Calculated properties

With PBEsol ΔSCF on r2SCAN+rVV10 geometries, we obtain for a surface Co atom (bonded to H and 9 Co; level with the adsorbate-free surface's top heavy atom; one of 2 alike) beside reacted SiH4 (split into SiH3 (on Co) and H (on Co)) on bare (0001)-oriented cobalt surface (1.19 nm⁻² coverage) (remark: its lab check passed, but had no case like this; its calibration, in a metal, may not carry over; other products may be lower; about the mean of a spin-split line) a BE(Co 2p3/2) relative to the Fermi edge with single-line experimental calibration of 778.19 eV.